Simulation summary

A surface Ru atom (bonded to 9 Ru, and to O and C of the adsorbate; 1.2 Å below the adsorbate-free surface's top heavy atom; one of 3 alike) beside intact adsorbed Cr(CO)6 on Ru(0001) surface with a 1/4 ML p(2×2) oxygen adlayer in hcp hollow sites (adsorption density 0.99 nm⁻²) was studied in r2SCAN+rVV10 (remark: at best metastable, as a reacted form is lower), where its Ru-Ru bond length (min) equals 2.55 Å, its longest Ru–Ru bond length equals 2.75 Å, its surface–adsorbate Ru–O bond length equals 2.12 Å and its surface–adsorbate Ru–C bond length equals 2.19 Å.